Computed values

- VRhGa in P-62m: r2SCAN Ga NQCC (absolute value) 34.0 MHz, highest Ga NQR frequency 17.0 MHz
- BaO4Re in I4_1/a: r2SCAN Re NQCC (absolute value) 294 MHz, highest Re NQR frequency 88.1 MHz, main component Vzz of the EFG tensor at O 4.76 ×10²¹ V/m², asymmetry parameter η of the O EFG tensor 0.86, O NQCC (absolute value) 2.95 MHz, highest O NQR frequency 0.798 MHz
- Nb2RuV3 in R-3m: r2SCAN V NQCC (absolute value) 1.66 MHz, highest V NQR frequency 0.354 MHz, main component Vzz of the EFG tensor at Ru 1.65 ×10²¹ V/m², asymmetry parameter η of the Ru EFG tensor 0.00, Ru NQCC (absolute value) 18.3 MHz, highest Ru NQR frequency 5.50 MHz
- CrPd6Ti in P4/mmm: r2SCAN Cr NQCC (absolute value) 4.86 MHz, highest Cr NQR frequency 2.43 MHz
- CrHfSi in P4/nmm: r2SCAN Cr NQCC (absolute value) 2.98 MHz, highest Cr NQR frequency 1.49 MHz, main component Vzz of the EFG tensor at Si 0.26 ×10²¹ V/m², asymmetry parameter η of the Si EFG tensor 0.00
- Ca2MgP3Rh4 in P-4m2: r2SCAN Mg NQCC (absolute value) 1.01 MHz, highest Mg NQR frequency 0.304 MHz
- InSSeZr in R3m: r2SCAN S NQCC (absolute value) 3.26 MHz, highest S NQR frequency 1.63 MHz
- Cs3CuF9Na2 in P-3m1: r2SCAN Cu NQCC (absolute value) 3.41 MHz, highest Cu NQR frequency 1.71 MHz
- InGaCl3 in P21/c: r2SCAN+rVV10 Ga NQCC (absolute value) 40.1 MHz, highest Ga NQR frequency 20.2 MHz
- GaPd4Sn2Sr in R-3m: r2SCAN Ga NQCC (absolute value) 9.99 MHz, highest Ga NQR frequency 4.99 MHz, main component Vzz of the EFG tensor at Sn 9.38 ×10²¹ V/m², asymmetry parameter η of the Sn EFG tensor 0.00
- BaCs2O7U2 in I4/mmm: r2SCAN+U Ba NQCC (absolute value) 9.72 MHz, highest Ba NQR frequency 4.86 MHz
- Mn2O8Zn in P-3: r2SCAN+rVV10 Mn NQCC (absolute value) 8.48 MHz, highest Mn NQR frequency 2.54 MHz
- Al3Co2Mn in P4/mmm: r2SCAN Co NQCC (absolute value) 8.86 MHz, highest Co NQR frequency 1.90 MHz
- BaMgCr2O8 in P-3m1: r2SCAN Mg NQCC (absolute value) 2.66 MHz, highest Mg NQR frequency 0.798 MHz, main component Vzz of the EFG tensor at Cr 1.65 ×10²¹ V/m², asymmetry parameter η of the Cr EFG tensor 0.00, Cr NQCC (absolute value) 5.97 MHz, highest Cr NQR frequency 2.99 MHz
- monoclinic NaS2Sb in C2/c: r2SCAN Sb NQCC (absolute value) 321 MHz, highest Sb NQR frequency 87.7 MHz, main component Vzz of the EFG tensor at S 11.3 ×10²¹ V/m², asymmetry parameter η of the S EFG tensor 0.87, S NQCC (absolute value) 18.9 MHz, highest S NQR frequency 10.6 MHz
- As2Ba4S in I-42d: r2SCAN+rVV10 As NQCC (absolute value) 30.0 MHz, highest As NQR frequency 16.3 MHz, main component Vzz of the EFG tensor at S 1.90 ×10²¹ V/m², asymmetry parameter η of the S EFG tensor 0.00, S NQCC (absolute value) 3.19 MHz, highest S NQR frequency 1.59 MHz
- shandite-type Ni3S2Sn2 in R-3m: r2SCAN S NQCC (absolute value) 0.621 MHz, highest S NQR frequency 0.311 MHz
- Au2CuInTe4 in I-42m: r2SCAN+rVV10 In NQCC (absolute value) 17.7 MHz, highest In NQR frequency 2.96 MHz, main component Vzz of the EFG tensor at Te -15.0 ×10²¹ V/m², asymmetry parameter η of the Te EFG tensor 0.06
- AuS2Ta in P-6m2: r2SCAN S NQCC (absolute value) 9.97 MHz, highest S NQR frequency 4.98 MHz
- As2GePd6 in P-62m: r2SCAN As NQCC (absolute value) 42.6 MHz, highest As NQR frequency 21.3 MHz
- Ga4HfTa2 in I4/mmm: r2SCAN Ta NQCC (absolute value) 2087 MHz, highest Ta NQR frequency 447 MHz, main component Vzz of the EFG tensor at Ga -8.37 ×10²¹ V/m², asymmetry parameter η of the Ga EFG tensor 0.21, Ga NQCC (absolute value) 34.6 MHz, highest Ga NQR frequency 17.4 MHz
- CaNiO6SrW in Pc: r2SCAN+U Ca NQCC (absolute value) 1.84 MHz, highest Ca NQR frequency 0.389 MHz, main component Vzz of the EFG tensor at Ni 0.50 ×10²¹ V/m², asymmetry parameter η of the Ni EFG tensor 1, Ni NQCC (absolute value) 1.96 MHz, highest Ni NQR frequency 1.13 MHz
- AlCo2Zr2 in Cmmm: r2SCAN Co NQCC (absolute value) 70.3 MHz, highest Co NQR frequency 14.4 MHz, main component Vzz of the EFG tensor at Al -4.44 ×10²¹ V/m², asymmetry parameter η of the Al EFG tensor 0.46, Al NQCC (absolute value) 15.7 MHz, highest Al NQR frequency 4.55 MHz
- ordered YHf0.5Zr0.5P2 in P2/m: r2SCAN Zr NQCC (absolute value) 6.56 MHz, highest Zr NQR frequency 1.97 MHz